- Mn13Ga9 [C2/m]: r2SCAN meta-GGA net magnetization 0.00 Bohr magnetons per atom
- Mn2CoSb [Imm2]: r2SCAN meta-GGA N(EF) 0.57 per eV per atom
- SrMgPd2Si2 [P-3m1]: HSE06 hybrid DFT computed bandgap 0.00 eV
- HgPu2O2 [I4/mmm]: r2SCAN meta-GGA intraband plasma frequency 2.08 eV, root mean square (RMS) electron velocity on the Fermi surface 1.99 ×10⁵ m/s, ρ0 × λ 33.7 ×10⁻¹⁶ Ω m², smallest intraband plasma frequency 0.84 eV, largest principal value of ωp 2.48 eV, figure of merit ρλ along the optimal transport axis 25.7 ×10⁻¹⁶ Ω m²